- ordered Sc₀.₆In₀.₄N (No. 166): r2SCAN meta-GGA formation energy from the elements -1.26 eV/atom
- Hg₃S₂Se (No. 156): r2SCAN meta-GGA formation energy from the elements -0.23 eV/atom